DFT results

formula; symmetry; case; method; ∫(ρ↑ − ρ↓) dV over the atom's Voronoi cell [electrons]
wurtzite ZnO; P63mc; Cu on Zn's site next to Si on Zn's site, charge +2, spin 1/2, about C1 symmetry, nucleus: Cu with 3 O at 1.88 to 1.89 Å, part of the defect and with the most spin; PBEsol on HSE06 geometries; 0.550